Simulation summary

When InGa3TeSe3 (P3m1) (-1.6% biaxial strain in the (0001) plane) is calculated with PBE+D3(BJ), the mh* (harmonic average over directions) is 0.225 m0.
We ran MACE-MPA-0 (machine-learned potential) on CrNbN2 (P4/mmm) (+1.6% uniaxial strain along [001]) and found that its V/N is 10.1 Å³ per atom.
We ran PBE+D3 on Sb2SSeTe (R3m) and found that its CBM effective mass is 0.25 m0.
When Ni2CoFe (F-43m) (at 9 GPa) is calculated with WC, the D(E) averaged from about 0.2 eV below to about 0.2 eV above EF is 1.092 states/eV per atom, the average Fermi velocity is 2.230 10⁵ m/s, the spin polarization near EF is -64.59 % and the largest atomic spin magnetic moment is 2.643 Bohr magnetons.
We ran DFT-PBE on a 2D sheet of GaIn3Se3S (strained -1.2% along both in-plane axes) and found that its ⟨dNN⟩ is 2.551 angstrom, its out-of-plane distance between the outermost atoms is 5.347 angstrom, its minimum first-shell coordination distance d_min of Ga is 2.490 angstrom and its distance from Ga to its farthest first-shell neighbor is 2.667 angstrom.
When Sr2TiPbO6 (P4/mmm) is calculated with DFT-PBEsol (remark: doubtful), the CBM effective mass is 0.31 m0.
When Mg3ZnS4 (P3m1) is calculated with DFT (LDA), the V/N is 21.1 Å³ per atom.
We ran SevenNet-l3i5 (machine-learned potential) on hexagonal diamond Si and found that its lowest zone-center optical phonon frequency (negative if imaginary) is 124.5 cm^-1.
When xanthoconite (Ag3AsS3) (uniaxially strained by -3% along [001]) is calculated with DFT-r2SCAN, the distance from Ag to its farthest first-shell neighbor is 2.578 angstrom and the average Poisson strain is 1.131 %.
When CdNiPd2 (Pmm2) (alternating spin-up and spin-down (010) planes) is calculated with DFT (LDA), the crystal density is 11.34 g/cm^3 and the ⟨dNN⟩ is 2.652 angstrom.
When ordered Ga0.5Al0.5N (Cm) (uniaxially strained by +0.5% along [010]) is calculated with DFT (LDA), the mh* (harmonic average over directions) is 0.596 m0.
When Mn2Sb2Te5 (P-3m1) (+3% shear deformation between [1-100] and [0001]) is calculated with DFT-r2SCAN, the D(E) averaged from about 0.2 eV below to about 0.2 eV above EF is 0.020 states/eV per atom, the spin polarization near EF is 21.99 % and the largest atomic spin magnetic moment is 4.385 Bohr magnetons.
We ran PBE0@PBE on HfZrO4 (P-4m2) (+0.5% biaxial strain in the (001) plane) and found that its calculated band gap is 6.94 eV.
We ran PBE+U on CoTl2Na3O4 (Pmn21) and found that its formation energy from the elements is -1.29 eV per atom.
When ordered In0.5Ga0.5P (Pmn21) (+4.5% shear deformation between [001] and [100]) is calculated with HSE06@PBE, the calculated direct band gap is 1.687 eV. As measured, unstrained In0.5Ga0.5P (alloy, F-43m) has a band gap of 1.9 eV (298 K, direct, disordered, lattice-matched to GaAs, spectroscopic ellipsometry).
When K2BaS2 (P-3m1) is calculated with DFT-PBEsol, the C33 is 34.87 GPa, the C44 is 17.12 GPa, the Poisson's ratio (Voigt–Reuss–Hill average) is 0.288 and the aggregate compressional wave velocity VP is 4.006 km/s.
When a sheet of Al2TeSe is calculated with PET-OMAD-S (machine-learned potential), the average in-plane Young's modulus Y2D is 56.27 N/m.
When MnInSr2O5F (Pmmm) is calculated with DFT-PBE (remark: not the ground state), the calculated band gap is 0.00 eV.
We ran PET-OMat-S+D3(BJ) (machine-learned potential) on Ga2TeSe (P-6m2) (at 4 GPa) and found that its V/N is 24.6 Å³ per atom.
When AlSc5N6 (P31m) is calculated with PET-OMAD-S (machine-learned potential), the bulk modulus K is 164 GPa.
We ran GFN1-xTB (tight binding) on ScGa2InN4 (P-42m) and found that its V/N is 11.9 Å³ per atom.
When maldonite (BiAu2) is calculated with DFT-PBE (remark: without LO-TO splitting), the highest optical phonon frequency at Γ is 172 cm^-1.
When Mn2SrBaO6 (P-6m2) (alternating spin-up and spin-down (0001) planes) is calculated with PBEsol+U, the calculated band gap is 2.32 eV.
When Fe4KCsAs4 (Cmmm) is calculated with MACE-MPA-0 (machine-learned potential), the formation energy from the elements is -0.27 eV per atom.
We ran MACE-MPA-0+D3(BJ) (machine-learned potential) on AlFeBi2O6 (R3) and found that its C44 is 50.28 GPa, its Poisson's ratio (Voigt–Reuss–Hill average) is 0.285, its aggregate compressional wave velocity VP is 4.718 km/s, its transverse acoustic velocity vT in polycrystalline form is 2.585 km/s and its θD from elastic constants is 375.0 K.
When SrAl2ZrO6 (P4/mmm) is calculated with rigid-ion Morse (force field), the G_VRH is 86.72 GPa, the Young's modulus (Voigt–Reuss–Hill average) is 228.2 GPa, the C11 is 263.5 GPa, the C12 is 212.3 GPa, the C13 is 142.0 GPa and the C33 is 336.2 GPa.
We ran DFT-PBEsol on SiGe5N8 (Pm) (+2.4% biaxial strain in the (001) plane, other dimensions held) and found that its calculated direct band gap is 1.885 eV.
When ordered Sn1.5Ge0.5C (I-4m2) (uniaxially strained by +1% along [110]) is calculated with DFT-PBEsol, the V/N is 19.6 Å³ per atom.
We ran DFT-PBE on Al2Ga3As3Sb2 (I-4m2) (at 1.5 GPa) and found that its lowest zone-center optical phonon frequency (negative if imaginary) is 48.58 cm^-1.
We ran DFT-r2SCAN on NiCoSi (F-43m) and found that its D(E) averaged from about 0.2 eV below to about 0.2 eV above EF is 1.148 states/eV per atom, its average Fermi velocity is 2.678 10⁵ m/s, its spin polarization near EF is -63.72 % and its largest atomic spin magnetic moment is 1.730 Bohr magnetons.
When ordered Ge1.5Si1.5N4 (C2) is calculated with HSE06@PBE, the calculated band gap is 4.22 eV.
We ran DFT-r2SCAN on GaBNAs (Pmn21) and found that its formation energy from the elements is -0.34 eV per atom.